{"formula": "thermal ALD of Ru on Ru(10-15) using Ru(tmm)(CO)3 and HCOOH", "case": "doses: 10 Pa for 2 s then 100 Pa for 10 s, with 5 s purges, tmm: trimethylenemethane", "xc": "a mean-field microkinetic model on rev-vdW-DF2 (worse than guessing on published processes)", "remark": "this model missed its lab check; every site acts as a step edge in the model; the precursor already loosens a ligand as it lands; the model has no sink for the precursor's carbon, so any that stays limits growth; rests on which adsorbates are assumed to crowd each other; the precursor may go on decomposing, so the real window may end far lower; the film may be impure", "minimum temperature of the ALD window, scanned from 50 to 400 °C [°C]": 225}